First-principles data

We ran r²SCAN on monoclinic Sr$_{2}$Pd$_{2}$Mn$_{2}$Si$_{3}$Ge in C2, monoclinic and found that its density of states within about 0.4 eV of the Fermi level is 0.414 states/eV per atom, its spin polarisation near the Fermi level is 21.29 % and its largest spin moment on one atom is 3.753 μB.
When orthorhombic Ca$_{2}$PtAuP$_{2}$ in Amm2, orthorhombic is calculated with BLYP, the density of states within about 0.4 eV of the Fermi level is 0.303 states/eV per atom.
When monoclinic NbPtS$_{3}$Se in Pm, monoclinic is calculated with rVV10, the density of states within about 0.4 eV of the Fermi level is 0.427 states/eV per atom.
When orthorhombic HfTi$_{2}$CN in Imm2, orthorhombic is calculated with HSE, the density of states within about 0.4 eV of the Fermi level is 0.294 states/eV per atom, the highest zone-centre vibration of the computed cell is 681.2 cm⁻¹ and the energy of mixing from HfTi2N2 and HfTi2C2 in the Immm structure is -31.98 meV/atom.
When Y2HfP3 in I4/mmm is calculated with optB86b-vdW, the density of states within about 0.4 eV of the Fermi level is 0.263 states/eV per atom.
We ran r²SCAN on CoRh3Sn8 in P422 and found that its density of states within about 0.4 eV of the Fermi level is 0.407 states/eV per atom.
When monoclinic Si$_{5}$C$_{3}$SnGe in Cm, monoclinic is calculated with optB88-vdW, the density of states within about 0.4 eV of the Fermi level is 0.209 states/eV per atom.
We ran r2SCAN+SOC on rhombohedral Mg$_{3}$Pb$_{4}$S$_{7}$ in R$\bar{3}$m, rhombohedral and found that its density of states within about 0.4 eV of the Fermi level is 0.043 states/eV per atom.